{"formula": "rhombohedral Ru2Al2Co", "sg": "R3m", "case": "lattice fixed to that of Ru2Rh2Co", "xc": "BEEF-vdW", "magnetic moment [μB/atom]": 0.17}
{"formula": "RaCr2Bi2", "sg": "I4/mmm", "case": "at 1 GPa", "xc": "GGA-PBEsol", "magnetic moment [μB/atom]": 0.00}
{"formula": "Hf3VCo4", "sg": "P4/mmm", "xc": "HSEsol", "magnetic moment [μB/atom]": 0.65}
{"formula": "monoclinic CrV2Te4", "sg": "C2/m", "xc": "GGA-PBEsol", "magnetic moment [μB/atom]": 0.50}
{"formula": "CoSnF6", "sg": "I4/m", "case": "spins ferromagnetic", "xc": "GGA-PBEsol", "magnetic moment [μB/atom]": 0.38}
{"formula": "LaCr4Se8", "sg": "R-3m", "case": "spins ferromagnetic", "xc": "r²SCAN", "magnetic moment [μB/atom]": 0.85}
{"formula": "cubic NbCoNiAl", "sg": "F-43m", "case": "biaxially strained by -0.5% in the (001) plane", "xc": "revTPSS", "magnetic moment [μB/atom]": 0.30}
{"formula": "tetragonal CoSi4O10", "sg": "P4/ncc", "xc": "r²SCAN+rVV10", "magnetic moment [μB/atom]": 0.20}
{"formula": "tetragonal Cr2NiAu", "sg": "P4/mmm", "case": "uniaxially strained by +2.4% along [110]", "xc": "MN15-L", "magnetic moment [μB/atom]": 0.01}
{"formula": "orthorhombic KMn2Br7", "sg": "Cmmm", "xc": "GGA-PBEsol", "remark": "not the ground state", "magnetic moment [μB/atom]": 0.80}
{"formula": "NpPt", "sg": "Cmcm", "case": "+1% biaxial strain in the (001) plane", "xc": "GGA-PBEsol", "magnetic moment [μB/atom]": 1.96}
{"formula": "trigonal Ni2Pt", "sg": "P-3m1", "xc": "rMS-RPBEl", "magnetic moment [μB/atom]": 0.59}